DFT results

amorphous InGaZnO4 (cooled at 270 K/ps), Ga atom (bonded to 4 O at 1.82 to 1.90 Å) (the higher in coupling of 2 such), defect-free, quenched sample 6; r2SCAN with semicore states (remark: such values missed their lab check; a learned potential made the glass); quadrupole coupling C_Q of ⁷¹Ga 22.6 MHz